Task: estimate the DFT-PBEsol result for calcium- and zirconium-codoped wurtzite AlN, with 16.7% and 16.7% of cation sites occupied, respectively ((0001) film, in-plane biaxial strain -3%, a single quasi-random Al32Ca8Zr8N48 configuration, best (lowest) unconstrained path found for reversing P in 48 f.u.) (remark: not checked against measurements).
Answer: switching barrier E_b 39.7 meV per formula unit

Task: estimate the ωB97M-V//r²SCAN+rVV10 result for SiHCl3 on a free-standing WSe2 monolayer (associative (non-dissociative) adsorption at 0.66 nm⁻²) (remark: not checked against measurements).
Answer: ΔE_ads (negative means binding) -0.46 eV

Task: estimate the optB88-vdW//rev-vdW-DF2 result for Al(CH3)2* + CuI* → Al(CH3)2I* + Cu* on Al/Cu-terminated θ-CuAl2(101) (remark: the same calculation in rev-vdW-DF2 missed its lab check).
Answer: ΔE‡ from the separately adsorbed reactants 0.21 eV

Q: What does DFT-r2SCAN give for Hf at an Ru site in a-Ru50Zr50 (site average) (remark: not checked against measurements; a learned potential made the glass; some hops differ from the host atom's; sites were chosen for an easy hop of the host's atom)?
A: The binding energy to a neighboring Ru vacancy (positive = attractive) is -0.34 eV.

Q: What does DFT-HSE06 give for the V_O–Al_Hf complex in ferroelectric orthorhombic HfO2 (charge 0, spin 1/2, on the O site with 4 Hf at a mean 2.18 Å, about C1 symmetry, nucleus: Hf with 6 O at 2.03 to 2.25 Å, 3.42 Å from the atom with the most spin) (remark: the electron may be partly the host's own)?
A: The Voronoi spin population of the atom is 0.144 electrons, the integrated s spin density inside the atomic PAW sphere is 0.001 electrons, the p contribution to the site's PAW-sphere spin magnetisation is 0.004 electrons and the d-projected spin magnetization within the atom's PAW sphere is 0.068 electrons.

Task: estimate the r²SCAN with a full core hole result for an O atom (neighbours Ga at 1.83 Å (which has 4 O), Zn at 1.92 Å (4 O), In at 2.09 Å (6 O)) in amorphous mixed oxide of indium, gallium and zinc in the atomic proportions 1:1:4 (defect-free, melt-quenched sample 6, broadened by 1 eV, energy scale aligned to the experimental peak of ZnO) (remark: such values missed their lab check; a learned potential made the glass).
Answer: oxygen K-edge photoabsorption onset (defined by σ reaching 0.25 Mb) 532.27 eV, centre of gravity of the oxygen K-edge X-ray absorption spectrum over 528–548 eV 538.37 eV, photon energy of the 1st of 3 absorption maxima at the oxygen K edge 534.1 eV, O K-edge XAS peak position (peak 2 of 3) 536.0 eV and energy position of peak 3 of 3 in the O K-edge absorption spectrum 540.0 eV

Q: What does rev-vdW-DF2 give for the band of the antisymmetric Ga-N stretch of NH bonded to three Ga (11 modes per cell) on GaN(10-10), with one F on each top Ga and one H on each top N (A_cell = 1.0 nm²) (remark: less sure, as it couples to atoms that were held)?
A: The intensity-weighted band centre (harmonic) is 580 cm-1.

Task: estimate the RPBE-D3//r²SCAN+rVV10 result for Si(OEt)4 adsorbed on fluorinated rutile TiO2(110), with 5.2 terminal F and 5.2 bridging F per nm² (associative (non-dissociative) adsorption at 0.87 nm⁻²) (remark: not checked against measurements; depends on the slab's thickness; the surface is metastable, as it has a lower form; a bond of the surface opens).
Answer: ΔE_ads (negative means binding) -1.66 eV

Q: What does RPBE on rescaled r²SCAN geometries give for a free-standing 4.96 nm thick (010) film of TiSi2 in Cmcm (36 atomic layers, both faces Si-terminated and cut 1.99 Å above the next Ti layer) (remark: not checked against measurements)?
A: The E − E_bulk per atom (0 K, μ of excess atoms set to that of diamond-cubic Si) is 0.057 eV/atom and the surface energy per nominal area at 0 K (excess atoms referenced to diamond-cubic Si) is 1.56 J m-2.

Task: estimate the optB88-vdW//rev-vdW-DF2 result for Mo((CH3)3CN)2(N(CH3)2)2 adsorbed on Si-terminated tetragonal MoSi2(112) precovered with 2.4 N(CH3)2 per nm² (lateral cell area: 1.65 nm²) (remark: the same calculation in rev-vdW-DF2 missed its lab check on clean surfaces).
Answer: binding energy to the surface (negative if bound) -2.47 eV

Task: estimate the DFT-r2SCAN result for an O atom (bonded to 2 In, 1 Ga and 1 Zn; 3.25 Å from the defect) at an O vacancy (charge 0; the missing O was bonded to 1 In, 2 Ga and 1 Zn; nearest metals Ga at 1.6 Å, Ga at 1.6 Å, In at 2.2 Å, Zn at 2.4 Å and In at 3.7 Å) in amorphous mixed oxide of indium, gallium and zinc in the atomic proportions 2:1:1 (remark: not checked against measurements; a learned potential made the glass; with the core hole its sign may differ).
Answer: O 1s BE shift (initial state only) vs. mean O BE of the defect-free film 0.56 eV and initial-state ΔBE(O 1s) vs. the same atom without the defect 0.06 eV

Q: What does DFT-r2SCAN give for the H_i–Li_Mg complex in rock-salt MgO (defect charge 0, Cs point symmetry)?
A: The H–O bond length at the defect is 0.974 Å, the H···O distance from the defect H atom to the nearest acceptor it points toward is 2.025 Å, the Li–H bond length at the defect is 1.736 Å and the total magnetic moment (spin contribution) is 0 Bohr magnetons.

Task: estimate the DFT-r2SCAN result for an O vacancy holding one H in amorphous In-Ga-Sn-Zn oxide (In:Ga:Sn:Zn = 2:1:1:2) (Fermi level at the conduction band minimum, against ½O2 and ½H2) (remark: a learned potential made the glass; not checked against measurements; some of its traps are shallow in r2SCAN, and may ionise in a larger cell; at some sites another trap is over 1 eV lower).
Answer: standard deviation of the site-dependent formation energy for the charge state q = -1 0.50 eV

Task: estimate the PBEsol on r²SCAN+rVV10 geometries result for a shorted metal-ferroelectric-metal structure of Pca2_1 Hf0.5Zr0.5O2(001) with O-terminated RuO2(100) as top and bottom electrodes (8 cation planes thick, ordered alloy, rutile RuO2 strained to fit the film, abrupt single-domain model, polarization counted from cubic fluorite, with 1/2 H added for each outermost cation at its top interface, polarized away from the top interface) (remark: not checked against measurements; sensitive to spin).
Answer: E_⊥ in the film (normal to the film plane, negative if opposing P) -5.6 MV/cm

Q: What does BEEF-vdW on rescaled rev-vdW-DF2 geometries give for the (111) face of molybdenum with one indium atom incorporated substitutionally in its first atomic layer (remark: the same calculation in rev-vdW-DF2 missed its lab check on pure metals)?
A: The substitution energy of In for Mo (In referenced to gas-phase InH3 minus 3/2 H2, Mo to solid Mo) is -3.27 eV and the segregation energy E_seg with respect to the same type of site at a depth of 5.2 Å (negative if this site is favoured) is -2.78 eV.

Q: What does DFT-r2SCAN give for an O atom (bonded to 1 Ga and 3 Zn; 3.56 Å from the defect) at interstitial H (charge -1; as a hydroxyl; nearest metals Zn at 2.4 Å, Ga at 2.4 Å, Zn at 2.5 Å, Zn at 2.7 Å and Zn at 2.7 Å) in amorphous GaZnO_x (Ga/Zn = 1/5) (remark: not checked against measurements; a learned potential made the glass; metals trap two of the electrons, and in HSE06 such forms are almost never as stable as charge +1; includes a lasting rearrangement of the glass; without the cell's charged background, about 0.2 eV higher per unit of positive charge; with the core hole its sign may differ)?
A: The O 1s BE shift (initial state only) vs. mean O BE of the defect-free film is 0.55 eV and the initial-state ΔBE(O 1s) vs. the same atom without the defect is 0.35 eV.